As2O3 (Pna21) by r2SCAN -> net magnetization 0.00 μB/atom